DFT results

Within r2SCAN on HSE06 geometries, C on N's site next to Ti on Al's site in wurtzite AlN in P63mc (charge -1, spin 1/2, about Cs symmetry, nucleus: Ti with 1 C at 1.93 Å and 3 N at 2.02 to 2.10 Å, part of the defect and with the most spin) (remark: transition-metal guests' couplings missed their lab check; the orbital term is left out, and may be large; in a test radical the isotropic part was over 25% off the all-electron value) is found to have a ⁴⁷Ti anisotropic hyperfine coupling b (A∥ = a + 2b) of 13.8 MHz.